Calculated properties

SrMg2As2 [P-3m1], +3% uniaxial strain along [0001] / PET-OMAD-S (machine-learned potential) / strain energy per atom: 4.805 meV/atom / uniaxial tensile stress (negative in compression): 2.116 GPa
NiPt₃Ta₆ [Amm2], biaxial ε∥ = -1.5%, (100) plane / EAM (force field) / strain energy per atom: 6.584 meV/atom / direction-averaged in-plane stress σip (positive for tension): -4.293 GPa
antifluorite dipotassium telluride, under uniaxial strain of +3% in the [001] direction / DFT-LDA / strain energy per atom: 1.926 meV/atom / uniaxial tensile stress (negative in compression): 0.609 GPa
Au [Fm-3m], +3% uniaxial strain along [110] / MACE-MPA-0 (machine-learned potential) / strain energy per atom: 2.225 meV/atom / uniaxial tensile stress (negative in compression): 1.153 GPa
zincblende zinc(II) sulfide [F4̄3m], biaxial ε∥ = +0.5%, (111) plane / MS-PBEl (remark: doubtful: the pseudopotential, basis or grid may have caused an error) / strain energy per atom: 0.552 meV/atom / direction-averaged in-plane stress σip (positive for tension): 0.908 GPa
CoGeV [P6₃/mmc], biaxial ε∥ = -2.4%, (0001) plane / r2SCAN meta-GGA / strain energy per atom: 19.76 meV/atom / direction-averaged in-plane stress σip (positive for tension): -10.76 GPa
AlGaP₂ [P4̄m2], under uniaxial strain of -1.5% in the [100] direction / PBEsol+D3(BJ) / strain energy per atom: 1.908 meV/atom / uniaxial tensile stress (negative in compression): -1.996 GPa
BeS₄Zn₃ [P4̄3m], under uniaxial strain of -0.8% in the [001] direction / r2SCAN meta-GGA / strain energy per atom: 0.261 meV/atom / uniaxial tensile stress (negative in compression): -0.571 GPa
BaCuAs2 [Cmcm], -1% biaxial strain in the (001) plane / PET-MAD-S 1.6 (machine-learned potential) / strain energy per atom: 1.657 meV/atom / direction-averaged in-plane stress σip (positive for tension): -1.190 GPa
Cr₃Sb₈W [P422], -3.6% (110) biaxial strain, out-of-plane dimension fixed / HSE06 hybrid DFT (remark: doubtful) / strain energy per atom: 34.51 meV/atom / direction-averaged in-plane stress σip (positive for tension): -7.641 GPa
LiNbO3-type ZnSnO3 [R3c], +4.5% uniaxial strain along [1-100] / PET-MAD-S 1.6 (machine-learned potential) / strain energy per atom: 15.74 meV/atom / uniaxial tensile stress (negative in compression): 9.803 GPa
InAlPSb [Pmm2], -3% biaxial strain in the (001) plane, other dimensions held / PBEsol+D3(BJ) / strain energy per atom: 22.92 meV/atom / direction-averaged in-plane stress σip (positive for tension): -4.949 GPa
Al₃AsNP [P3m1], under uniaxial strain of +2% in the [11̄00] direction / r2SCAN meta-GGA / strain energy per atom: 1.584 meV/atom / uniaxial tensile stress (negative in compression): 1.135 GPa
scandium sesquisulfide [R3̄c], biaxial ε∥ = +1.6%, (112̄0) plane / r²SCAN+rVV10 / strain energy per atom: 4.505 meV/atom / direction-averaged in-plane stress σip (positive for tension): 2.132 GPa
wurtzite beryllia [P6₃mc], biaxial ε∥ = -1.5%, (112̄0) plane / SCAN / strain energy per atom: 5.747 meV/atom / direction-averaged in-plane stress σip (positive for tension): -8.185 GPa
AlN₂Sc [I4₁/amd], biaxial ε∥ = +1.5%, (001) plane / optPBE-vdW / strain energy per atom: 4.772 meV/atom / direction-averaged in-plane stress σip (positive for tension): 4.991 GPa